Calculated properties

HSE06+BSE predicts that a sheet of NbS2Br2 (space group C2/m) (1 layer) has a binding energy of the lowest direct exciton of 1.279 eV and an energy of the lowest bright exciton of 2.021 eV.

HSE gives a neutral Ge-on-Se antisite (site 1 of 8) in SnGeSe2 (space group Cm) (48-atom cell) a computed gap between filled and empty levels of 0.000 eV.

LDA predicts that Mo2W2Pd7Pt intermetallic (space group Pmm2, No. 25) has a density of states within about 0.4 eV of the Fermi level of 0.618 states/eV per atom.

Measurements on Ta2O5 (phase not stated) find a band gap of 4.0 eV (n-type). PBE0 predicts that a selenium atom occupying a tantalum lattice site in B-tantalum(V) oxide (space group C2/c, No. 15) (sublattice concentration 1/12) has a computed widest gap near the Fermi level of 2.535 eV, a computed gap between filled and empty levels of 1.975 eV, a net spin moment of the cell of 1 μB and a largest spin moment on one atom of 0.199 μB.

HSE predicts that the (100) face of Y2ScIn2 intermetallic (space group P4/mbm, No. 127) (t_film = 3.9 Å) has a work function of 3.1 eV.

r2SCAN+rVV10 predicts that a neutral sulfur vacancy defect (next to 2 Cd and 2 Mg) in MgCd3S2Se2 (space group Amm2, No. 38) (32-atom supercell, elemental reference states) has a formation energy of 3.7 eV.

rVV10 gives a tantalum atom occupying a niobium lattice site in NbMoSeTe3 (space group P3m1, No. 156) (sublattice concentration 1/4) (remark: doubtful: a missing or small moment may come from starting with too little spin, or none) a density of states within about 0.4 eV of the Fermi level of 0.579 states/eV per atom, a net spin moment of the cell of 0.000 μB and a largest spin moment on one atom of 0.000 μB.

r²SCAN predicts that Sc3GeS2 (space group P-3m1, No. 164) has a density of states within about 0.4 eV of the Fermi level of 0.386 states/eV per atom.

LAK predicts that an arsenic atom occupying a silicon lattice site in Ti2VSi2 (titanium vanadium silicide) (space group P4/mbm, No. 127) (sublattice concentration 1/12) has a density of states within about 0.4 eV of the Fermi level of 0.507 states/eV per atom.

Stillinger-Weber (force field) predicts that HgZn2SSe2 (space group Cm, No. 8) has a lowest optical phonon at the zone centre (negative if imaginary) of 71.62 cm⁻¹.

PBEsol+D3 gives KTlSe3 (potassium thallium selenide) (space group Cmc21, No. 36) (remark: doubtful: it includes the strain energy of another functional's geometry) a formation energy of -0.5 eV/atom.

SevenNet-l3i5 (machine-learned potential) predicts that the (100) face of FeCoPt2 intermetallic (space group I4/mmm, No. 139) (t_film = 9.4 Å) has a surface energy of 2.1 J/m2.

r²SCAN gives MnCrIr6 intermetallic (space group P-6m2, No. 187) a density of states within about 0.4 eV of the Fermi level of 0.851 states/eV per atom, a spin polarisation near the Fermi level of 40.75 %, a shear modulus (Hill average) of 154.2 GPa, a Young's modulus (Hill average) of 392.1 GPa, a largest spin moment on one atom of 3.269 μB and an energy of mixing from CrIr3 and MnIr3 in the P63/mmc structure of -3.057 meV/atom.

r2SCAN+SOC predicts that the (001) face of HfAs (hafnium arsenide) (space group Cmcm, No. 63) (t_film = 10.9 Å) has a surface energy of 1.9 J/m2.

GGA-PBEsol gives Hf5ZrC4N2 (space group C2/m, No. 12) a density of states within about 0.4 eV of the Fermi level of 0.172 states/eV per atom and an energy of mixing from Zr3C2N and Hf3C2N in the P-3m1 structure of 3.823 meV/atom.

SOGGA predicts that AgAu3Hg4Se3S (space group P1, No. 1) (remark: doubtful: the gap is so narrow that the bands may be inverted) has a mean electron effective mass of 0.23 m_e.

HSE gives a (001)-oriented orthorhombic calcium metaplumbate surface (t_film = 5.7 Å) an ionization energy of 6.2 eV.

r²SCAN gives a radium atom occupying a cesium lattice site in CsBF4 (cesium fluoroborate) (space group Pnma, No. 62) (sublattice concentration 1/4) (remark: doubtful) a net spin moment of the cell of 0.500 μB and a largest spin moment on one atom of 0.055 μB.

r²SCAN predicts that a calcium atom occupying a lanthanum lattice site in La2RuNi3 intermetallic (space group R-3m, No. 166) (sublattice concentration 1/8) has a density of states within about 0.4 eV of the Fermi level of 0.783 states/eV per atom.

r2SCAN+SOC gives an yttrium atom occupying a scandium lattice site (12-fold site) in Sc6ZnTe2 (scandium zinc telluride) (space group P-62m, No. 189) (sublattice concentration 1/18) a density of states within about 0.4 eV of the Fermi level of 1.038 states/eV per atom.

MACE-MPA-0 (machine-learned potential) predicts that As substituting for S (site 3 of 4) in Ca2GeS4 (space group P21) (1 in 16) has a substitution energy of 1.8 eV.

PET-MAD-S 1.6 (machine-learned potential) predicts that Ir3Rh3Al8 intermetallic (space group Pm, No. 6) has a formation energy of -0.9 eV/atom.

HSE gives the (001) face of NaAlSe2 (sodium aluminum selenide) (space group C2/m, No. 12) (t_film = 5.6 Å) a computed smallest direct gap of 3.275 eV.

PBEsol+DMFT gives a boron atom occupying a carbon lattice site in V4Au2CN (space group P-3m1, No. 164) (sublattice concentration 1/4) a largest lasting moment of a d shell in the paramagnet of 0.214 μB and a largest instantaneous moment of a d shell of 1.858 μB.